DFT results

ScPdCuSn (110) (space group F-43m), 9.1 Å film; r²SCAN; density of states within about 0.2 eV of the Fermi level: 0.445 states/eV per atom
ordered Hg0.75Zn0.25Se0.5Te0.5 (space group Pm), iodine-for-tellurium substitution (next to 4 Hg), 1 in 8; r²SCAN; lattice constant a: 7.717 Å; lattice constant b: 4.406 Å; lattice constant c: 7.738 Å; mean distance from the doped site to its 4 nearest neighbours: 3.074 Å; change in volume per atom: 1.010 %
Pt3Bi4Te2 (10-10) (space group P31m), 6.1 Å film; HSE06; calculated band gap: 0.00 eV
CdC4N2H4Cl2 (100) (space group C2/m), 5.8 Å film; LDA; calculated band gap: 2.00 eV
Mn2TiS4 (space group Cm); GGA-PBEsol; volume: 14.1 Å³ per atom
BaHfAs2 (space group P63/mmc), (11-20) surface, 6.0 Å film; HSE06 (remark: doubtful: it includes the strain energy of another functional's geometry); surface energy: 0.90 J/m²
Au7AgIn2Sb2 (space group C2/m), Bi substituting for Sb, 1 in 4; GAM (remark: doubtful: it includes the strain energy of another functional's geometry); substitution energy: -0.01 eV
Ga2AlP2As (space group P1), neutral phosphorus vacancy (site 4 of 4), 24-atom cell; HSE06; calculated widest gap near the Fermi level: 0.322 eV; calculated gap between filled and empty levels: 0.000 eV
ordered GaSe0.25S0.75 (space group C2/m); rVV10; electron effective mass: 0.14 electron masses
Pb6S3Se2Te (space group P-3m1), neutral selenium vacancy, 36-atom cell; r²SCAN; calculated widest gap near the Fermi level: 0.655 eV; calculated gap between filled and empty levels: 0.655 eV
YCu4 (001) (space group I4/mmm), 6.7 Å film; LDA; work function: 3.53 eV
ZnHg3S2Se2 (space group C2); GGA-PBEsol; formation energy: -0.32 eV per atom
MoFe2Al (110) (space group Fm-3m), 4.1 Å film; GGA-PBEsol (remark: not the ground state; doubtful); density of states within about 0.2 eV of the Fermi level: 1.113 states/eV per atom; spin polarisation near the Fermi level: -20.51 %
Sr2Ag4In3Al (space group P-4m2), neutral Ag-on-In antisite (4-fold site), 30-atom cell; r²SCAN; density of states within about 0.4 eV of the Fermi level: 0.468 states/eV per atom
NiFe2Se4 (110) (space group C2/m), 9.9 Å film; r²SCAN+rVV10 (remark: doubtful); density of states within about 0.2 eV of the Fermi level: 0.421 states/eV per atom; spin polarisation near the Fermi level: 41.27 %; largest spin moment on one atom: 3.272 μB
PdZrWSe6, arsenic-for-selenium substitution (site 4 of 6) in a sheet, 1 in 18; r²SCAN; lattice constant a: 3.431 Å; lattice constant b: 19.02 Å; height between the outermost atoms: 4.093 Å; change in area per atom: -0.336 %